* Sr2CeZrN4 in P2/c, 2 + 2 superlattice: HSE06 avg. distance from Ce to its 6 NNs 2.394 Å, avg. distance from Zr to its 6 NNs 2.297 Å